Computed values

compound, space group, system, theory, result
PdAg2Cl4, "P4/ncc, no. 130", -, G0W0@r2SCAN (with r2SCAN's spin-orbit coupling added), minimum vertical band gap from one-shot GW with spin-orbit coupling 2.56 eV; calculated G0W0+SOC direct–fundamental gap difference 0.03 eV
Ti30Si6Sb18O, "P-62m, no. 189", spin-paired calculation, r2SCAN, formation energy from the elements -0.65 eV/atom